Within MACE-MPA-0 (machine-learned potential), TaNb3Ru4 (I4/mmm) (remark: doubtful: the cell and its end members may not have kept one structure) is found to have a ΔE_mix vs. P4/mmm TaRu and P4/mmm NbRu of -1.893 meV/atom.
Within RPA@r2SCAN, tetragonal TaNbRu2 (No. 123) is found to have a ΔE_mix vs. P4/mmm TaRu and P4/mmm NbRu of -22.32 meV/atom.